DFT results

crystal; symmetry; case; method; remark; result
substrate-free film with 6 layers of cations cut parallel to (001) from a theta-phase Al2O3 crystal (C2/m); -; indexed on a 11.8 × 2.9 × 5.6 Å cell, 2×1 cell, with 1 × (O replaced by 2 Cl) on each face per 34 Å² cell; r²SCAN+rVV10; not checked against measurements; "ECN of cation layer 1 from each surface, averaged over the two sides 4.5; ECN of cation layer 2 from each surface, averaged over the two sides 4.9; ECN of cation layer 3 from each surface, averaged over the two sides 4.9"
SiHN(CH3)2 dissociation into N(CH3)2 and SiH on the Ni-terminated (100) surface of δ-Ni2Si (lattice axes b < a < c); -; -; rev-vdW-DF2; -; "breaking N-Si bond distance at the TS 2.86 angstrom; imaginary frequency of the transition state (magnitude, rigid slab) 184 cm-1; net Bader charge of the adsorbate at the transition state -0.33 e; ZPVE correction to the forward barrier height -0.05 eV"
B-doped ZnO (P63mc, 6.25% of Zn sites substituted, 2.6×10²¹ cm⁻³); -; periodic neutral impurities, r2SCAN lattice of the undoped host, spin-orbit coupling neglected; TASK on r²SCAN geometries; not checked against measurements; "Fermi level position above the conduction band edge of the undoped host in the rigid-band approximation (RBA) at the same electron count 1.711 eV; electronic density of states at E_F from the undoped band structure, rigidly filled with the same number of conduction electrons 3.2e+21 per eV per cm³"
alpha-quartz SiO2; P3221; C(O)-Mg(Si) associate, charge +1, C1 symmetry, local vibrational mode: the only one, mainly a stretch of O-C; DFT-r2SCAN; "its lab check passed, but had no case like this; may lie within the host's longitudinal optical band"; "¹²C→¹³C isotope shift of the harmonic frequency for the defect's C atom -19.6 cm-1; ¹⁶O → ¹⁸O isotope shift of the harmonic frequency for an O atom 1.35 Å from the defect C atom -23.4 cm-1"
monoclinic HfO2; P21/c; Cr on Hf's site, charge +2, spin 1, about C1 symmetry, nucleus: Cr with 6 O at 1.65 to 2.18 Å, part of the defect and with the most spin; PBEsol on HSE06 geometries; "a lower, rearranged state exists; not a gapped ground state in this method"; net spin within the atom's Voronoi cell 1.024 electrons
Al(CH3CH(CH2)CH3)2(CH3O) adsorbed on Al-terminated Al3Ta(110); -; -; optB88-vdW//rev-vdW-DF2; "the same calculation in rev-vdW-DF2 missed its lab check on binding energies; a bond is so stretched that an adsorbate may be little more than its pieces; some starts fell apart, so it may be short-lived"; "adsorption Gibbs free energy ΔG_ads(T, p) at T = 200 °C and p = 10 Pa, harmonic approximation -0.91 eV; adsorption Gibbs free energy ΔG_ads(T, p) at T = 300 °C and p = 10 Pa, harmonic approximation -0.60 eV; adsorption Gibbs free energy ΔG_ads(T, p) at T = 400 °C and p = 10 Pa, harmonic approximation -0.30 eV"
bare amorphous InGaZnO4; -; recoil ejection of O from the surface, kick along the outward normal to the O atom, which has 1 O-In and 1 O-Ga bonds to the surface and is outermost, 1.16 nm² cell at 0 K; DFT-r2SCAN; "not checked against measurements; a learned potential made the glass"; vertical dissociation energy for removing a neutral oxygen atom at fixed geometry 5.57 eV
AlN(10-10), with one NH2 on each top Al and one H on each top N, after adsorbing 6.5 HF per nm²; -; 0.93 nm² cell; r²SCAN+rVV10; -; "E_v of the slab's upper half relative to E_vac -5.71 eV; lowest unoccupied state in the upper half of the slab, referenced to the vacuum level -0.72 eV"
bond scission of adsorbed CH3CHOH that gives CH3CHO* and H* on tungsten (110); -; -; harmonic transition-state theory on rev-vdW-DF2; this method missed its lab check on barriers; "log10 k_fwd (s⁻¹) at 200 °C 9.1; log10 k_fwd (s⁻¹) at 300 °C 9.7; log10 k_fwd (s⁻¹) at 400 °C 10.2; log10 of the reverse rate coefficient in s⁻¹ per surface site at 300 °C, for unit coverages of the reacting species -2.7"
[Sn(OH)6]²⁻ + C2H4O2 ⇌ [Sn(C2H3O2)(OH)5]²⁻ + H2O in water; -; ligand, in any protonation state: acetate; ωB97M-V/SMD//B3LYP-D4 with 12 explicit outer waters; not checked against measurements, and ωB97M-V/SMD's mean absolute error on binding constants is 1.8 log units; "base-10 logarithm of the equilibrium constant at 25 °C 5.2; standard molar Gibbs energy of reaction at 25 °C -29.8 kJ mol⁻¹"
RuAl; Pm-3m; V_Al–C complex; r²SCAN+rVV10 on rescaled r²SCAN geometries; "not checked against measurements; the lone vacancy reconstructs, with one Ru atom moved from its own site to a site of Al"; "log₁₀(N_vac/N_host) for a trapped C fraction of 0.5 at T = 100 °C -15.8; log₁₀(N_vac/N_host) for a trapped C fraction of 0.5 at T = 400 °C -8.7; log₁₀(N_vac/N_host) for a trapped C fraction of 0.5 at T = 800 °C -5.5"
CNH2(a) → NH2(a) + C(a) on IrSi(011) (Si termination, b < a < c); -; -; rev-vdW-DF2; not checked against measurements; energy change of the surface reaction, each species adsorbed on its own 0.55 eV
the gas-phase dissociation AlH(NH2)2 → Al(NH2)2 + H; -; -; B2GP-PLYP-D3(BJ)//ωB97X-D3(BJ); not checked against measurements; dissociation energy at 0 K 3.64 eV
anatase-type TiO2 with Ti-site co-doping by 1 La and 1 Ta per 16 formula units; -; most favorable arrangement found, C2 symmetry, no external stress, a ≤ b in the ideal anatase frame; DFT (LDA); the same calculation in PBEsol on the r2SCAN+rVV10 structure missed its lab check; "electronic dielectric constant along a 6.33; bb component of the electronic dielectric tensor 6.33; optical dielectric constant along the c axis 5.66"
N on O's site in amorphous In-Ga-Zn oxide (In:Ga:Zn = 10:1:1); -; at an O site originally bonded to Zn at 2.03 Å, In at 2.13 Å, In at 2.16 Å, In at 2.37 Å, Fermi level at the conduction band minimum, against ½N2 and ½O2; DFT-r2SCAN; "a learned potential made the glass; not checked against measurements, and a related check on crystals missed; a single hole may be bound too weakly; one site in one model"; E_f (q = 0) 4.50 eV
isolated neutral Na–Sc diatomic system; -; sign convention: + for a positive Sc end, state: lowest found; scalar-relativistic r²SCAN; -; "electric dipole moment μ(r = 0.125 Å) -1.28 D; electric dipole moment μ(r = 0.15 Å) -1.44 D; electric dipole moment μ(r = 0.2 Å) -0.77 D; electric dipole moment μ(r = 0.25 Å) 2.74 D; electric dipole moment μ(r = 0.3 Å) 2.84 D; electric dipole moment μ(r = 0.35 Å) 2.92 D"
interstitial Mo in amorphous Ru70Ta30; -; relaxation started from the biggest holes in the network, averaged over sites; PBEsol on r²SCAN geometries; "not checked against measurements; a learned potential made the glass; a lower path may be missing"; solution energy at the transition state of the lowest-barrier hop (bulk Mo reference) 2.23 eV
Mg-doped GaN (P63mc, 2.78% of Ga sites substituted, 1.2×10²¹ cm⁻³); -; periodic neutral impurities, r2SCAN lattice of the undoped host, spin-orbit coupling neglected; TASK on r²SCAN geometries; the same calculation in HSE06 missed its lab check; "calculated Δ(E_C − E_V) of the pristine host with the same density p of jellium-compensated holes 0.035 eV; optical band gap widening (undoped host, same hole concentration, jellium background) 0.312 eV; Drude effective mass of the pure host with as many valence-band holes on a homogeneous negative background 1.40 mₑ; unscreened plasma energy of the undoped host at the same hole concentration with a jellium background 1.10 eV"
a-Si3N4 with 4.3 NH2/nm² and 4.3 NH/nm²; -; reaction N-H* + IiPr → N* and (IiPr·H)* (IiPr = 1,3-diisopropylimidazol-2-ylidene), 2.33 nm² surface unit cell, gas-phase pressure of 10 Pa; transition-state theory on r²SCAN+rVV10; "this method missed its lab check on sticking probabilities; its edge-sharing tetrahedra may be unusually reactive; one patch of a glass that a learned potential made; the product can fall back, so it assumes a further step that takes 1 s; the slab has a lower form"; "log10(r_net / s⁻¹) per site at 150 °C, competing reactions neglected -5.7; log10(r_net / s⁻¹) per site at 250 °C, competing reactions neglected -7.3; log10(r_net / s⁻¹) per site at 350 °C, competing reactions neglected -8.4; log10(r_net / s⁻¹) per site at 450 °C, competing reactions neglected -9.1"
Al-doped monoclinic Hf0.5Zr0.5O2 (P21/c) with Al on 12.5% of cation sites and charge-compensating vacancies on 3.12% of O sites; -; film constrained in plane to the (001) net of the polar phase, biaxially strained by 0%, own lowest-energy orientation, alloy modeled by one Hf14Zr14Al4O62 SQS; HSE06 on r²SCAN+rVV10 geometries; not checked against measurements; calculated energy gap (counting any defect levels) 5.4 eV
the aqueous cleavage of the Si-F bond of Si(OSiH3)(OH)2-F (a cluster model of fluorinated SiO2) by OH⁻; -; 3 further explicit waters, etchant at 1 mol/L, an alternative to the lowest path found, associative path; PBE0-D3(BJ)/SMD//B3LYP-D4; this method missed its lab check; maximum Gibbs energy rise from the reactants or any minimum to a later transition state at 25 °C 64.2 kJ mol⁻¹
substrate-free HfO2 film with a thickness of 6 cation layers, cut parallel to the (100) plane of the polar Pca21 crystal; -; c as the polar axis, adsorbate-free 1×2 supercell of area 51 Å² containing 2 Y_Hf and 1 V_O, dopants in the second cation layer from the surface; one-shot HSE06 on r²SCAN+rVV10 orbitals and geometries; "not checked against measurements; the k-mesh can miss a band edge"; "depth of the valence band maximum below the vacuum level of the face near the dopants 7.92 eV; IP (far surface) 8.45 eV; depth of the conduction band minimum below the vacuum level of the face near the dopants 2.84 eV; E_EA at the face opposite the dopant side 3.37 eV; calculated energy gap (counting any surface states) 5.1 eV"
reaction cyclo[CH2CH2CH2CHCH2CH2CHCH]* → cod* + H* on Al-terminated θ-CuAl2(001); -; cod: 1,5-cyclooctadiene; rev-vdW-DF2; not checked against measurements; energy change of the surface reaction, each species adsorbed on its own 0.54 eV
TiN; Fm-3m; self-supporting film (orientation (100), thickness 2.33 nm), 11-atomic-layer-thick film; PBEsol on rescaled r²SCAN geometries; -; density of states at the Fermi level 0.380 states/(eV atom)